Simulation summary

Compound & Space group & Functional & Result \\
\hline
LiPS$_4$ & C2/m & LDA & TD-DFT optical penetration depth δ$_p$ at λ = 30.4 nm 359.0 nm; TD-DFT optical penetration depth δ$_p$ at λ = 58.4 nm 20.0 nm; reflectance at a wavelength of 30.4 nm from time-dependent density functional theory 0.18 %; reflectance at a wavelength of 58.4 nm from time-dependent density functional theory 7.3 %; optical penetration depth at 30.4 nm divided by that at 58.4 nm 18.0 \\
TaBaS$_3$ & P6$_3$/mmc & r2SCAN & TD-DFT optical penetration depth δ$_p$ at λ = 30.4 nm 37.7 nm; TD-DFT optical penetration depth δ$_p$ at λ = 58.4 nm 6.9 nm; reflectance at a wavelength of 30.4 nm from time-dependent density functional theory 0.31 %; reflectance at a wavelength of 58.4 nm from time-dependent density functional theory 21.8 %; optical penetration depth at 30.4 nm divided by that at 58.4 nm 5.5 \\
wurtzite lithium chloride & - & LDA & TD-DFT optical penetration depth δ$_p$ at λ = 30.4 nm 592.2 nm; TD-DFT optical penetration depth δ$_p$ at λ = 58.4 nm 15.2 nm; reflectance at a wavelength of 30.4 nm from time-dependent density functional theory 0.16 %; reflectance at a wavelength of 58.4 nm from time-dependent density functional theory 5.4 %; optical penetration depth at 30.4 nm divided by that at 58.4 nm 39.0 \\
TiH$_3$ (titanium trihydride) & Fm-3m & r2SCAN & TD-DFT optical penetration depth δ$_p$ at λ = 30.4 nm 11.9 nm; TD-DFT optical penetration depth δ$_p$ at λ = 58.4 nm 10.4 nm; reflectance at a wavelength of 30.4 nm from time-dependent density functional theory 1.13 %; reflectance at a wavelength of 58.4 nm from time-dependent density functional theory 29.1 % \\
BePtIr$_2$ & P4mm & r2SCAN & TD-DFT optical penetration depth δ$_p$ at λ = 30.4 nm 12.5 nm; TD-DFT optical penetration depth δ$_p$ at λ = 58.4 nm 4.3 nm; reflectance at a wavelength of 30.4 nm from time-dependent density functional theory 2.36 %; reflectance at a wavelength of 58.4 nm from time-dependent density functional theory 28.8 % \\
TaV4C5 & I4/m & LDA & TD-DFT optical penetration depth δ$_p$ at λ = 30.4 nm 11.1 nm; TD-DFT optical penetration depth δ$_p$ at λ = 58.4 nm 5.5 nm; reflectance at a wavelength of 30.4 nm from time-dependent density functional theory 1.23 %; reflectance at a wavelength of 58.4 nm from time-dependent density functional theory 31.0 % \\
AuCaLiK$_2$ & P2$_1$/m & r2SCAN & TD-DFT optical penetration depth δ$_p$ at λ = 30.4 nm 33.9 nm; TD-DFT optical penetration depth δ$_p$ at λ = 58.4 nm 33.9 nm; reflectance at a wavelength of 30.4 nm from time-dependent density functional theory 0.38 %; reflectance at a wavelength of 58.4 nm from time-dependent density functional theory 0.60 % \\
CeB$_2$C & R-3m & LDA & TD-DFT optical penetration depth δ$_p$ at λ = 30.4 nm 26.1 nm; TD-DFT optical penetration depth δ$_p$ at λ = 58.4 nm 9.2 nm; reflectance at a wavelength of 30.4 nm from time-dependent density functional theory 1.93 %; reflectance at a wavelength of 58.4 nm from time-dependent density functional theory 8.2 % \\
CrPS$_4$ (chromium phosphorus tetrasulfide) & C2/m & LDA & TD-DFT optical penetration depth δ$_p$ at λ = 30.4 nm 170.8 nm; TD-DFT optical penetration depth δ$_p$ at λ = 58.4 nm 12.7 nm; reflectance at a wavelength of 30.4 nm from time-dependent density functional theory 0.24 %; reflectance at a wavelength of 58.4 nm from time-dependent density functional theory 16.5 %; optical penetration depth at 30.4 nm divided by that at 58.4 nm 13.4 \\
GaAlO3 & R3c & r2SCAN & TD-DFT optical penetration depth δ$_p$ at λ = 30.4 nm 18.4 nm; TD-DFT optical penetration depth δ$_p$ at λ = 58.4 nm 5.2 nm; reflectance at a wavelength of 30.4 nm from time-dependent density functional theory 1.07 %; reflectance at a wavelength of 58.4 nm from time-dependent density functional theory 27.9 % \\
LiMgCl3 & R-3 & LDA & TD-DFT optical penetration depth δ$_p$ at λ = 30.4 nm 341.9 nm; TD-DFT optical penetration depth δ$_p$ at λ = 58.4 nm 12.4 nm; reflectance at a wavelength of 30.4 nm from time-dependent density functional theory 0.26 %; reflectance at a wavelength of 58.4 nm from time-dependent density functional theory 8.8 %; optical penetration depth at 30.4 nm divided by that at 58.4 nm 27.6 \\
Ir$_6$MoLi & P4/mmm & r2SCAN & TD-DFT optical penetration depth δ$_p$ at λ = 30.4 nm 11.9 nm; TD-DFT optical penetration depth δ$_p$ at λ = 58.4 nm 4.1 nm; reflectance at a wavelength of 30.4 nm from time-dependent density functional theory 2.0 %; reflectance at a wavelength of 58.4 nm from time-dependent density functional theory 30.0 % \\
AlRe$_2$W & Fm-3m & r2SCAN & TD-DFT optical penetration depth δ$_p$ at λ = 30.4 nm 40.6 nm; TD-DFT optical penetration depth δ$_p$ at λ = 58.4 nm 6.8 nm; reflectance at a wavelength of 30.4 nm from time-dependent density functional theory 0.11 %; reflectance at a wavelength of 58.4 nm from time-dependent density functional theory 29.7 % \\
CrCs$_2$Cl$_6$ & Fm-3m & LDA & TD-DFT optical penetration depth δ$_p$ at λ = 30.4 nm 151.8 nm; TD-DFT optical penetration depth δ$_p$ at λ = 58.4 nm 9.4 nm; reflectance at a wavelength of 30.4 nm from time-dependent density functional theory 0.39 %; reflectance at a wavelength of 58.4 nm from time-dependent density functional theory 12.9 %; optical penetration depth at 30.4 nm divided by that at 58.4 nm 16.2 \\
AlTcW$_2$Si$_5$ & P4/nmm & LDA & TD-DFT optical penetration depth δ$_p$ at λ = 30.4 nm 29.0 nm; TD-DFT optical penetration depth δ$_p$ at λ = 58.4 nm 14.3 nm; reflectance at a wavelength of 30.4 nm from time-dependent density functional theory 0.20 %; reflectance at a wavelength of 58.4 nm from time-dependent density functional theory 41.2 % \\
Re$_3$B$_4$C & P-6m2 & LDA & TD-DFT optical penetration depth δ$_p$ at λ = 30.4 nm 39.4 nm; TD-DFT optical penetration depth δ$_p$ at λ = 58.4 nm 5.0 nm; reflectance at a wavelength of 30.4 nm from time-dependent density functional theory 0.83 %; reflectance at a wavelength of 58.4 nm from time-dependent density functional theory 45.4 % \\